Task: estimate the LAK on r2SCAN geometries result for a Ga atom (bonded to 4 O; 2.86 Å from the defect) at an O vacancy holding one H (charge +1; as H on metal; the missing O was bonded to 2 Ga and 1 Zn; nearest metals Ga at 1.8 Å, Ga at 1.9 Å, Zn at 2.2 Å, Ga at 2.9 Å and Zn at 3.4 Å) in amorphous multicomponent oxide with In, Ga and Zn cations in a mole ratio of 1:3:2 (remark: such values missed their lab check; a learned potential made the glass).
Answer: quadrupole coupling C_Q of ⁷¹Ga 24.5 MHz

Task: estimate the r²SCAN result for vanadium diffusing by the vacancy mechanism in cubic AlIr (Pm-3m) (on Ir's site, paired with a vacancy of Ir).
Answer: Bader charge of V (in the lowest state) 0.51 e, magnetic moment of V (in the lowest state) 2.23 μB, relaxation volume (in the lowest state) -4.0 Å³, shortest V-Al distance (in the lowest state) 2.61 Å and shortest V-Ir distance (in the lowest state) 2.97 Å

Task: estimate the rev-vdW-DF2 on r2SCAN+rVV10 geometries result for the reaction Hf-O + H2 → Hf-H + H-O of one molecule with one Hf-O bond in a-HfAl2O5 (at one 2.07 Å bond picked for a low product, with the attacked Hf bonded to 7 O, and the leaving O to 2 Al and 1 Hf at angles of 103° and 104° to the bond) (remark: not checked against measurements; a learned potential made the glass; the search is unsure in glasses with a metal).
Answer: energy of the molecule beside the bond before it reacts (relative to the free gas and the empty glass) 0.68 eV

Q: What does RPBE//r2SCAN+rVV10 give for the ligand transfer F* + Al(NMe2)3 → NMe2* + AlF(NMe2)2, which hands NMe2 to a top La atom (originally bonded to 9 F) on (0001) surface of LaF3 (1.33 nm² cell) (remark: not checked against measurements)?
A: The adsorption energy before reaction (negative if bound) is 0.03 eV, the reaction energy (from the separated reactants to the separated products) is 1.09 eV, the reaction energy (from the separated reactants to the adsorbed products, before desorption) is 1.39 eV and the desorption energy of the gaseous product is -0.30 eV.

Task: estimate the ωB97M-V/C-PCM//B3LYP-D4 result for neutral Si–O bond hydrolysis in Si(OH)2F–OSi(OH)3 (SiO2 cluster model) in water (1 further explicit water, in pure water, an alternative to the lowest path found, associative path) (remark: this method missed its lab check).
Answer: Gibbs energy barrier at 25 °C (largest rise from the reactants or any minimum reached first) 85.6 kJ/mol

Task: estimate the LAK on r2SCAN geometries result for an O atom (bonded to 3 Ga; 2.74 Å from the defect) (the higher in coupling of 2 such) at interstitial H (charge -1; as H on metal; nearest metals Ga at 1.6 Å, Ga at 1.8 Å, Ga at 2.8 Å, Ga at 2.8 Å and Ga at 3.0 Å) in amorphous Ga2O3 (remark: such values missed their lab check; a learned potential made the glass; usually not the lowest form at this charge; includes a lasting rearrangement of the glass).
Answer: quadrupole coupling C_Q of ¹⁷O 5.84 MHz

Task: estimate the HSE06 result for near-interfacial F_i defect in an a-Al2O3/a-InGaZnO4 stack (6.3 Å into the amorphous InGaZnO4 from interface 2, bonded to 2 In at charge +1, bonded to 2 In + 1 Zn at charge -1, Fermi level at the VBM of amorphous InGaZnO4, against F2 molecules) (remark: one site in one model; not checked against measurements).
Answer: formation energy (charge +1) -2.85 eV and formation energy (charge 0) -0.88 eV

Q: What does r2SCAN molecular dynamics give for the recoil ejection of O from the surface of initially clean Ru(0001) with 1.3 O atoms added per nm² (kick along the outward normal to the O atom, which has 3 O-Ru bonds to the surface and is outermost, 0.76 nm² cell at 0 K, one trajectory after a recoil of 6.549 eV)?
A: The greatest force pulling the O back is 4.70 eV/Å, the rise of the O at the greatest force is 0.80 Å, the angle of its flight from the normal (as the O comes clear) is 5 degrees, the kinetic energy of its lateral motion (as the O comes clear) is 0.00 eV, the kinetic energy of the slab (as the O comes clear) is 0.26 eV and the largest displacement in the slab (as the O comes clear) is 0.18 Å.

Q: What does RPBE//r2SCAN+rVV10 give for the reaction O-SbCl2* + H2S → O-SbCl(SH)* + HCl (co-reactant's ligand exchange; following O-H* + SbCl3 → O-SbCl2* + HCl; the grafted Sb is bonded to one O of the surface) on hydroxylated α-cristobalite SiO2(101) with 4.9 single silanols per nm² (1.63 nm² cell) (remark: not checked against measurements)?
A: The adsorption energy before reaction (negative if bound) is -0.08 eV, the reaction energy (from the separated reactants to the separated products) is 0.35 eV, the reaction energy (from the separated reactants to the separated products, at the best site found) is 0.19 eV, the reaction energy (from the separated reactants to the adsorbed products, before desorption) is 0.32 eV and the desorption energy of the gaseous product is 0.02 eV.

Q: What does r2SCAN+rVV10 give for the band of the bend of IrH bonded to 9 Ir (mixed with the skeletal bend at CH bonded to two C and Ir; the lower in wavenumber of 2 such; one mode per cell) at the reacting site before the step C5H5* + H* → CpH (earlier: CpH dissociates at a bond to H) on bare Ir(111) (1.0 nm² cell) (remark: not checked against measurements)?
A: The infrared intensity (per cell, field normal to the surface) is 0.0 km/mol.

Q: What does PBEsol ΔSCF on r2SCAN+rVV10 geometries give for a surface Si atom (bonded to Cl and 2 Si, and to O of the adsorbate; 1.9 Å below the adsorbate-free surface's top heavy atom; one of 2 alike) beside reacted SOCl2 (split into Cl2S (with no bond to the surface) and O (on Si)) on Si(100)-(2×1), with one Cl on each dimer atom (coverage 0.85 per nm²) (remark: its lab check passed, but had no case like this; other products may be lower)?
A: The core-level Si 2p3/2 binding energy (from the vacuum level of the adsorbate-free surface, calibrated to one measured line) is 106.49 eV and the core-level Si 2p3/2 binding-energy shift (relative to the substrate's own line) is 1.49 eV.

Task: estimate the HSE06-D3(BJ)//r2SCAN+rVV10 result for the reaction N-H* + SiMe4 → N-SiMe3* + CH4 (first ligand exchange) on β-Si3N4(0001) with 6.0 NH2 and 6.0 NH per nm² (1.50 nm² cell) (remark: r2SCAN+rVV10 missed its lab check on barriers).
Answer: activation barrier (from the adsorbed state) 2.33 eV, transition-state energy (relative to the separated reactants) 1.86 eV, reverse barrier (from the adsorbed products) 3.07 eV and overall barrier (largest rise from any state to a later one, desorption included) 2.33 eV

Q: What does r²SCAN give for NbSi2 (P6222) (C40 structure, in tension along [2-1-10], other stresses relaxed) (remark: this method missed its lab check)?
A: The ideal tensile strength (first peak of the true stress) is 29.0 GPa and the ratio of the ideal strength to the Young's modulus is 0.084.

Task: estimate the LAK ΔSCF on r2SCAN geometries result for a Ga atom (neighbours O at 1.81, 1.83 and 1.85 Å; H at 1.67 Å; nearest metal Ga at 2.83 Å; 1.67 Å from the defect) at an O vacancy holding two H (charge +2; as one H on metal and a hydroxyl; the missing O was bonded to 3 Ga; nearest metals Ga at 1.8 Å, Ga at 1.8 Å, Ga at 2.5 Å, Ga at 3.3 Å and Ga at 3.4 Å) in a-GaZnO (Ga:Zn = 5:1) (remark: not checked against measurements; a learned potential made the glass; without the cell's charged background, about 0.2 eV higher per unit of positive charge).
Answer: core-level Ga 2p binding-energy shift (relative to its element's mean in the defect-free film) 0.75 eV

Task: estimate the r²SCAN result for near-interfacial O_i defect in an a-Al2O3/a-SiO2 stack (0.7 Å into the amorphous SiO2 from interface 2, bonded to 1 Al + 1 Si at charge +1, bonded to 1 Al + 1 Si at charge -2) (remark: one site in one model; one charge is only metastable; the defect moves or rebonds away from this site; the same calculation in HSE06 missed its lab check).
Answer: transition level above valence band of amorphous Al2O3 (+1/0) -0.66 eV

Q: What does HSE06 on r2SCAN+rVV10 geometries give for cadmium-doped γ-InSe, R3m, with Cd substituting for 3.12% of the In atoms (5.3×10²⁰ /cm³) (bulk layered crystal, periodic array of neutral dopants, site beside 3 Se and 1 In (in its layer's lower half, along z), at the undoped r2SCAN+rVV10 lattice, site symmetry 3m, no spin-orbit coupling) (remark: not checked against measurements; another form is close in energy, and other methods may prefer it)?
A: The Fermi level below the valence band edge is 0.309 eV and the Fermi level below the conduction band edge is 1.357 eV.

Task: estimate the HISS result for H_i in the interfacial region of Al2O3 on Ge(001) (7.0 Å into the Ge from interface 2, the lower (001) face of Ge against Al2O3, bonded to 2 Ge at charge +1, bonded to 1 Ge at charge -1) (remark: one site in one model; the same calculation in HSE06 missed its lab check).
Answer: effective correlation energy U (charge 0) -0.41 eV

Q: What does PBEsol give for α-PbO2-type TiO2 with 1 In for Ti and 1 Sb for Ti in 16 formula units (lowest arrangement found, stress-free) (remark: the same calculation in r2SCAN+rVV10 missed its lab check; the rutile cell can't hold a distortion that may lower it; these methods wrongly put other TiO2 phases below rutile; the α-PbO2-type cell's phonons weren't tested)?
A: The energy relative to the rutile phase is -23.9 meV per formula unit.

Q: What does LC-ωPBE-D3(BJ)/SMD//B3LYP-D4 with no outer waters give for the reaction between neutral C3H4N2 and the [Ag(C3H4N2)(H2O)3]⁺ cation in water that yields [Ag(C3H4N2)2]⁺ and releases 3 H2O (ligand, in any protonation state: pyrazole) (remark: the same calculation in ωB97M-V/SMD missed its lab check; the method's mean absolute error on like measurements is 10.4 log units)?
A: The log10 of the binding constant at 25 °C is 8.2.

Task: estimate the HSE06 result for a Be-on-Al substitution next to a Si-on-Al substitution in AlN (charge +1, spin 1/2, about Cs symmetry, nucleus: N with 4 Al at 1.89 to 1.90 Å, 2.89 Å from the atom with the most spin, mean of 2 alike).
Answer: isotropic ¹⁴N hyperfine coupling a 3.50 MHz, axial ¹⁴N hyperfine coupling b (A∥ = a + 2b) 2.48 MHz, quadrupole coupling eQVzz/h of ¹⁴N 0.21 MHz, field-gradient asymmetry η 0.45, net spin on the atom (in its Voronoi cell) 0.043 electrons and net s spin on the atom (in its PAW sphere) 0.002 electrons

Q: What does PBEsol + non-self-consistent spin-orbit coupling on rescaled r2SCAN geometries give for a freestanding 1.82 nm thick membrane with (111) surface orientation, made of cubic AlOs (Pm-3m) (21 atomic layers, both faces Al-terminated, 300 K, current along [1-21]) (remark: not checked against measurements)?
A: The ballistic conductance per width (Fermi level shifted by -0.2 eV) is 19.5 G₀/nm, the ballistic conductance per width (Fermi level shifted by -0.1 eV) is 18.0 G₀/nm, the ballistic conductance per width (Fermi level shifted by +0.1 eV) is 16.1 G₀/nm and the ballistic conductance per width (Fermi level shifted by +0.2 eV) is 16.1 G₀/nm.

Task: estimate the HSE06 result for a Zr-on-Al substitution next to interstitial H in α-Al2O3 (R-3c) (charge +1, spin 1/2, about C1 symmetry, nucleus: Al with 6 O at 1.88 to 1.94 Å and 1 H at 1.95 Å, 1.95 Å from the atom with the most spin) (remark: this charge is never the stable one).
Answer: quadrupole coupling eQVzz/h of ²⁷Al 1.16 MHz, field-gradient asymmetry η 0.32, net spin on the atom (in its Voronoi cell) -0.004 electrons, net s spin on the atom (in its PAW sphere) -0.002 electrons and net p spin on the atom (in its PAW sphere) -0.003 electrons

Task: estimate the LAK on r2SCAN geometries result for a Ga atom (bonded to 4 O at 1.79 to 1.91 Å) in amorphous In-Ga oxide (In:Ga = 1:5) (defect-free, quenched sample 8) (remark: such values missed their lab check; a learned potential made the glass).
Answer: quadrupole coupling C_Q of ⁷¹Ga -20.7 MHz

Q: What does r2SCAN+rVV10 give for monoclinic HfO2 of space group P21/c doped with La at a 3.12% cation-site fraction and H at a 1.56% anion-site fraction (stress-free, one quasi-random Hf31LaO63H cell)?
A: The mean Born effective charge of La is 4.18 e, the mean Born effective charge of Hf is 5.13 e, the mean Born effective charge of O is -2.58 e and the mean Born effective charge of H is -0.92 e.